{"formula": "ordered Mg₀.₈Cd₀.₂S", "sg": "P3m1, trigonal", "xc": "DFT (r2SCAN)", "mean on site force constant (Mg) [N/m]": 110, "mean on site force constant (Cd) [N/m]": 105, "mean on site force constant (S) [N/m]": 125}
{"formula": "NbBa₃NaO₆", "sg": "R3̄c, rhombohedral", "xc": "DFT (r2SCAN)", "mean on site force constant (Na) [N/m]": 62, "mean on site force constant (Ba) [N/m]": 109, "mean on site force constant (Nb) [N/m]": 413, "mean on site force constant (O) [N/m]": 133}
{"formula": "Ba3SrIrO6", "sg": "R-3c", "xc": "DFT (r2SCAN)", "mean on site force constant (Ba) [N/m]": 97, "mean on site force constant (Sr) [N/m]": 160, "mean on site force constant (Ir) [N/m]": 514, "mean on site force constant (O) [N/m]": 125}
{"formula": "SrSO₄", "sg": "P2₁/c, monoclinic", "xc": "DFT (r2SCAN)", "mean on site force constant (Sr) [N/m]": 103, "mean on site force constant (S) [N/m]": 1249, "mean on site force constant (O) [N/m]": 360}
{"formula": "EuCuSF", "sg": "P4/nmm", "xc": "DFT (r2SCAN)", "mean on site force constant (Eu) [N/m]": 110, "mean on site force constant (Cu) [N/m]": 37, "mean on site force constant (S) [N/m]": 97, "mean on site force constant (F) [N/m]": 84}
{"formula": "CrGeVO₆", "sg": "P4₂nm, tetragonal", "xc": "r²SCAN+U", "mean on site force constant (Cr) [N/m]": 351, "mean on site force constant (Ge) [N/m]": 375, "mean on site force constant (V) [N/m]": 373, "mean on site force constant (O) [N/m]": 250}
{"formula": "3R-AlAgO₂", "xc": "DFT (r2SCAN)", "mean on site force constant (Ag) [N/m]": 160, "mean on site force constant (Al) [N/m]": 307, "mean on site force constant (O) [N/m]": 258}
{"formula": "SnHgCu₂Te₃Se", "sg": "Cm, monoclinic", "xc": "r²SCAN+rVV10", "mean on site force constant (Cu) [N/m]": 65, "mean on site force constant (Hg) [N/m]": 63, "mean on site force constant (Sn) [N/m]": 146, "mean on site force constant (Te) [N/m]": 118, "mean on site force constant (Se) [N/m]": 115}